With r²SCAN, we obtain for an In atom (bonded to 6 O; 3.98 Å from the defect) at an O vacancy (charge +2; the missing O was bonded to 2 In and 2 Zn; nearest metals In at 2.2 Å, In at 2.4 Å, Zn at 2.7 Å, Zn at 2.9 Å and Zn at 3.1 Å) in melt-quenched amorphous InGaZnO₄ (quench rate 270 K/ps) (remark: such values missed their lab check, which had only other elements; a learned potential made the glass; the sign means little, as η is near 1) a ¹¹⁵In C_Q of -262 MHz and a quadrupolar asymmetry of 1.